At the sX-LDA level, the NaCl-type BaPo (110) surface (12.5 Å thick) shows a calculated band gap of 1.25 eV.